Calculations on a neutral vacancy on the hafnium sublattice in rock-salt HfN [Fm-3m] (supercell of 54 atoms, under hafnium-rich conditions) with PET-OMAD-S (machine-learned potential) yield a formation energy of 2.03 eV.
Calculations on a neutral vacancy on the oxygen sublattice in PbSb2O6-type SrSb2O6 [P-31m] (27-atom host supercell, chemical potentials taken from the elemental phases) with PBEsol+D3 yield a formation energy of 3.64 eV.
Calculations on a neutral vacancy on the tellurium sublattice (next to 3 Ta) in hexagonal ordered Ta0.5Nb0.5Te2 [P-6m2] (24-atom host supercell, chemical potentials taken from the elemental phases) with LDA (remark: doubtful: it includes the strain energy of another functional's geometry) yield a formation energy of 2.72 eV.
With PET-OMat-S (machine-learned potential), we obtain for a neutral vacancy on the tellurium sublattice (site 3 of 4) in trigonal ordered W0.5Mo0.5SeTe [P3m1] (36-atom host supercell, chemical potentials taken from the elemental phases) (remark: doubtful: it includes the strain energy of another functional's geometry) a formation energy of 2.08 eV.
With MACE-MPA-0 (machine-learned potential), we obtain for a neutral vacancy on the molybdenum sublattice in orthorhombic NbMoGe4 [Pmc21] (24-atom host supercell, chemical potentials taken from the elemental phases) a formation energy of 1.56 eV.
With PBE, we obtain for a neutral Ga vacancy in Heusler LiPd2Ga [Fm-3m] (32-atom cell, from the pure elements) (remark: doubtful: it includes the strain energy of another functional's geometry) a formation energy of 1.82 eV.
Calculations on neutral antisite silicon on the platinum sublattice (4-fold site) in trigonal Pt2Si [P31m] (supercell of 27 atoms, under platinum-rich conditions) with PET-MAD-S 1.6 (machine-learned potential) yield a formation energy of 3.55 eV.
With MACE-MPA-0+D3(BJ) (machine-learned potential), we obtain for a neutral Sn vacancy in Sn2GeSiO8 [Cmmm] (24-atom cell, from the pure elements) a formation energy of 9.77 eV.
Calculations on a neutral vacancy on the germanium sublattice (next to 2 S and 1 Te) in a sheet of ordered GeS0.5Se0.25Te0.25 (32-atom host supercell, chemical potentials taken from the elemental phases) with WC (remark: doubtful: it includes the strain energy of another functional's geometry) yield a formation energy of 0.59 eV.
With PET-OMat-S (machine-learned potential), we obtain for neutral antisite arsenic on the nitrogen sublattice in tetragonal B2NAs [P-4m2] (32-atom host supercell, chemical potentials taken from the elemental phases) a formation energy of 0.14 eV.
With PBEsol, we obtain for a neutral vacancy on the oxygen sublattice in ferroelectric LiTaO3 [R3c] (40-atom host supercell, chemical potentials taken from the elemental phases) a formation energy of 6.60 eV.
With PET-OMat-S (machine-learned potential), we obtain for a neutral vacancy on the titanium sublattice (site 1 of 4) in monoclinic Ti3CN2 [C2/m] (36-atom host supercell, chemical potentials taken from the elemental phases) a formation energy of 3.99 eV.